| crystal | space group | case | theory | result |
|---|---|---|---|---|
| CdHfO₃ | R3c | - | DFT-PBEsol | volume per atom 12.7 Å³ per atom |
| Ge5Sn7 | P3m1 | - | DFT-r2SCAN | ΔE_f 0.09 eV/atom |
| O₂SeV₂ | I4₁md | at 4.5 GPa | WC | N(E) within ~0.2 eV of E_F 0.847 states/eV per atom; largest on-site spin moment 0.000 Bohr magnetons |
| Ba₂BiCu₂LaO₇ | Pmm2 | - | DFT-PBE | ΔE_f -1.94 eV/atom |